Calculated properties

DD-r2SCAN gives the P-vacancy pair (PSi–VO) in quartz (SiO2) (space group No. 154) (N↑ − N↓ equivalent to 0 μB at q = +3 and 1 μB at q = +2, higher-lying local minimum at q = +2) (remark: it has rearranged away from the named sites; the pair isn't bound at some charges; an unsure charge correction; the carrier changes its orbital on the way; such barriers missed their lab check, and real ones can be far lower) a classical h⁺ capture barrier (CCD curve crossing, q_initial = +2) of 1.44 eV and a ΔEb for h⁺ capture (Marcus), initial charge state +2 of 0.59 eV.
ωB97X-D3(BJ) gives the gas-phase abstraction Rh(cod)Cp + OH → Rh(cyclo[CH2CH2CHCHCH2CHCHCH])Cp + H2O (cod: 1,5-cyclooctadiene) a q_Hirshfeld(Rh) in product 1 of 0.35 e, a r_O–H (new bond in product 2) of 0.96 Å, a Mayer bond order of the new O-H bond in the second product of 1.00 and a Hirshfeld charge of the oxygen atom in the second product of -0.33 e.
LAK on r2SCAN geometries gives an In atom (neighbours O at 2.08, 2.12, 2.25 and 2.32 Å; nearest metal Ga at 2.95 Å; 1.89 Å from the defect) with the most spin in its sphere at an O vacancy (charge +1; the missing O was bonded to 1 In and 2 Zn; nearest metals In at 1.9 Å, Zn at 2.4 Å, Zn at 2.7 Å, Ga at 3.2 Å and Ga at 3.4 Å) in low-density amorphous structure of InGaZnO4 at 4.75 grams per cubic centimetre (remark: a learned potential made the glass; this form is never the stable one in HSE06) an integrated s spin density within the atom's PAW sphere of 0.151 electrons, a p-orbital spin population in the atom's PAW sphere of 0.082 electrons and an on-site d spin population (PAW sphere) of 0.000 electrons.
RPBE on rescaled r2SCAN geometries predicts that a free-standing (111) slab, 0.73 nm thick, of W (space group No. 229) (conduction along [10-1] at 300 K, 8 atomic planes thick) (remark: not checked against measurements; functionals differ widely on its moments) has a ballistic conductance per unit width of 6.59 G₀/nm, a ballistic conductance per unit cross-sectional area of 0.692 ×10¹⁵ S/m², a ratio of ballistic conductance per cross-sectional area to that of the bulk of 0.844, a σ/σ_bulk (same constant τ) of 0.261 and a G↑/(G↑ + G↓) in the ballistic limit (↑ = majority spin) of 53 %.
transition-state theory with Eckart tunneling on ωB97M-V//ωB97X-D3(BJ) gives the gas-phase abstraction Ru(C2H5)Cp(CO)2 + CH3 → Ru(CH3CH)Cp(CO)2 + CH4 (remark: not checked against measurements) a log10 of the per-collision reaction probability at 100 °C in the high-pressure limit of -8.4, a log10 of the per-collision reaction probability at 200 °C in the high-pressure limit of -7.6, a log10 of the per-collision reaction probability at 300 °C in the high-pressure limit of -7.0 and a log10 of the per-collision reaction probability at 400 °C in the high-pressure limit of -6.6.
rev-vdW-DF2//r2SCAN+rVV10 predicts that p-toluidine adsorbed on amorphous Si3N4 with surface densities of 4.3 NH2 and 4.3 NH per nm² (in-plane cell area 1.16 nm²) (remark: not checked against measurements; one patch of a glass that a learned potential made; the slab has a lower form) has an energy change on adsorption of the intact molecule (negative if bound) of -0.83 eV.
r2SCAN+rVV10 on r2SCAN geometries gives an interstitial metal atom, In, in a-SiN:H with hydrogen concentration of 20 at.% (defect charge 0, energetically preferred site of each cell, arithmetic mean over cells) (remark: not checked against measurements; the glass is a bond-switching model; the guest binds to a flaw of the glass in some cells) a solution energy relative to bulk In of 1.65 eV and a solution energy relative to a free In atom of -0.99 eV.
PBE0-D3(BJ)//ωB97X-D3(BJ) gives the electron-attachment-induced fragmentation of vapor-phase WH2F4 into WH2F3⁻ and neutral F (remark: not checked against measurements; a ground state's spin is unsure) a thermodynamic energy threshold E_thr at 0 K of 2.73 eV.
r2SCAN+rVV10 gives the reaction Si-F + HBr → Si-Br + HF of one molecule with one Si-F bond in fluorinated silicate glass (SiOF) containing 7 at.% F (Si36F8O68 cell) (for one typical Si–F bond of length 1.57 Å, with Si bound to 1 F and 3 O and the departing F bound to 1 Si) (remark: this method missed its lab check on reaction energies; the glass is a bond-switching model) a change in Gibbs free energy for reaction plus byproduct release to the gas at 1 bar per gaseous species and 25 °C of 0.86 eV, a change in Gibbs free energy for reaction plus byproduct release to the gas at 1 bar per gaseous species and 400 °C of 0.87 eV and a change in Gibbs free energy for reaction plus byproduct release to the gas at 1 bar per gaseous species and 900 °C of 0.89 eV.
r2SCAN ΔSCF gives the N-vacancy pair (NO–VO) in magnesium oxide MgO (charge +1, atom: N with 6 Mg at 2.03 to 2.14 Å, part of the defect) (remark: such values missed their lab check) a N 1s XPS chemical shift vs. N on the O site (q = -1) of 1.18 eV, an initial-state contribution to the N 1s core-level shift relative to substitutional N on the O site in charge state -1 of 1.57 eV and a final-state component of the N 1s CLS (vs. N_O with q = -1) of -0.39 eV.
PBE0-D3(BJ) on r2SCAN+rVV10 geometries gives the reaction Y-O + HF → Y-F + H-O of one molecule with one Y-O bond in Y2O3 in the amorphous state (one 3.91 Å bond, chosen for its low-lying saddle point, between the attacked Y (bonded to 5 O) and the leaving O (bonded to 3 Y, at 81°, 89° and 136° to the bond)) (remark: a learned potential made the glass; the molecule falls apart with no barrier; the attacked bond doesn't fully break) a calculated supercell band gap at Γ in the product state of 6.00 eV.
HSE06 ΔSCF on r2SCAN+rVV10 geometries predicts that a C atom (bonded to 3 H and N; C-N 1.45 Å) of intact adsorbed ZrCp(NMe2)3 on pristine (0001) facet of α-phase Al2O3 (adsorbate coverage of 0.73 per nm²) (remark: not checked against measurements; partly dissociated, with a bond stretched by over 18%; at best metastable, as a reacted form is lower) has a C 1s BE shift vs. C bonded to 3 H and N in ZrCp(NMe2)3(g) of 0.23 eV.
PBEsol ΔSCF on r2SCAN geometries predicts that the C-O pair (C_{i}–O_{i}) in 4H-SiC (4H polytype, charge 0, on the C site with 4 Si at 1.88 to 1.90 Å, atom: Si with 1 O at 1.66 Å and 3 C at 1.84 to 1.86 Å, 1.7 Å from the defect) (remark: such values missed their lab check; the frozen core may make Si's shifts 10 to 20% too large) has a Si 2p BE shift referenced to the same crystallographic site in the pristine host of 0.66 eV and a Si 2p core-level shift with respect to the site-averaged pristine bulk value of 0.68 eV.
DFT-PBEsol gives Mg on Cu's site at the 1/2⟨110⟩ edge dislocation in Cu (space group Fm-3m) (Burgers vector 1/2⟨110⟩, line along ⟨112⟩, glide plane (111), one defect per 8.7 Å of line) a distance between Mg and its closest neighboring atom in the bulk of 2.57 Å and a Lowdin charge of Mg, bulk of 0.94 e.
PBEsol (partly with r2SCAN force constants) + T-matrix and Boltzmann transport gives substitutional Nb (NbSi) in Si (defect density 1e20 cm-3, -1 charge state, 2 unpaired spins, electron-phonon scattering not included) (remark: the same calculation in r2SCAN missed its lab check on dopants that give free carriers; leaves out scattering by the defect's spin or reorientation; from a small supercell, whose images affect the defect strongly) an average inverse phonon lifetime due to defects at 1 THz of 0.68 ns⁻¹, an average inverse phonon lifetime due to defects at 1.5 THz of 8.1 ns⁻¹, an average inverse phonon lifetime due to defects at 2 THz of 450 ns⁻¹, an average inverse phonon lifetime due to defects at 3 THz of 210 ns⁻¹, an average inverse phonon lifetime due to defects at 4 THz of 150 ns⁻¹ and an average inverse phonon lifetime due to defects at 6 THz of 120 ns⁻¹.
r2SCAN-D4//PBE0-D3(BJ) gives the gas-phase reaction cyclo[C(CH3)CH2CH2CH2CH] → cyclo[C(CH3)CHCH2CHCH] + H2 (remark: not checked against measurements) a ΔH_rxn at 298 K of 100.5 kJ/mol.